Computed values

compound, space group, system, functional, result
WB4 (tungsten tetraboride), "P63/mmc, No. 194", "(10-10) facet, 10.2 Å thick layer", DFT-HSE06, density of states within about 0.2 eV of the Fermi level 0.187 states/eV per atom
Ba2ThCu2Se5, "C2/m, No. 12", "(010) facet, 6.3 Å thick layer", DFT-HSE06, mean distance to the nearest neighbour 2.615 Å; distance between the film's outermost nuclei 4.823 Å; shortest distance between two atoms 2.327 Å
ordered Ba0.25Sr0.75O2, "Immm, No. 71", -, DFT-PBEsol, static dielectric constant 17.0
Ga2NP, "Pmc21, No. 26", -, DFT-HSE06, volume 15.4 Å³ per atom